Simulation summary

With DFT-PBEsol, we obtain for ordered In₀.₅Ga₀.₅Se₀.₅Te₀.₅ in Cm, #8 a minimum first-shell distance around Ga of 2.743 Å and a distance from gallium to the furthest atom in its first coordination sphere of 2.994 Å.
With DFT-PBEsol, we obtain for CuGaSSe in Cc, #9 (under 2 GPa pressure) (remark: doubtful) a minimum first-shell distance around Ga of 2.290 Å.
Calculations on Ru₃Ga₄ in C2/m, #12 with DFT-PBEsol yield a minimum first-shell distance around Ga of 2.520 Å and a distance from gallium to the furthest atom in its first coordination sphere of 2.905 Å.
Calculations on ordered Ga₀.₅In₀.₅As₀.₅Sb₀.₅ in C2/m, #12 with DFT-PBEsol yield a minimum first-shell distance around Ga of 2.818 Å and a distance from gallium to the furthest atom in its first coordination sphere of 3.084 Å.
With DFT-PBE, we obtain for InGaAlN₃ in Cm, #8 a minimum first-shell distance around Ga of 1.966 Å and a distance from gallium to the furthest atom in its first coordination sphere of 2.018 Å.
Calculations on ordered InGa₀.₅Al₀.₅O₃ in Cm, #8 with DFT-PBEsol yield a minimum first-shell distance around Ga of 1.927 Å and a distance from gallium to the furthest atom in its first coordination sphere of 2.106 Å.
With DFT-PBEsol, we obtain for ordered In₀.₂₅Ga₀.₇₅P₀.₇₅As₀.₂₅ in Cm, #8 a minimum first-shell distance around Ga of 2.344 Å and a distance from gallium to the furthest atom in its first coordination sphere of 2.463 Å.
Calculations on GaVS4 in Cmmm (at 12 GPa) with DFT-PBEsol (remark: doubtful) yield a minimum first-shell distance around Ga of 2.272 Å.
Calculations on InGaN2 in Cm with DFT-PBE yield a minimum first-shell distance around Ga of 1.961 Å and a distance from gallium to the furthest atom in its first coordination sphere of 2.030 Å.
With DFT-PBEsol, we obtain for GaAl3N4 in C2/m a minimum first-shell distance around Ga of 1.921 Å and a distance from gallium to the furthest atom in its first coordination sphere of 1.925 Å.
Calculations on ordered Ga₀.₅Al₀.₅N in Cm, #8 with DFT-PBE yield a minimum first-shell distance around Ga of 1.954 Å and a distance from gallium to the furthest atom in its first coordination sphere of 1.976 Å.
Calculations on beta-Ga2O3 in C2/m with DFT-PBEsol yield a minimum first-shell distance around Ga of 1.840 Å and a distance from gallium to the furthest atom in its first coordination sphere of 2.077 Å.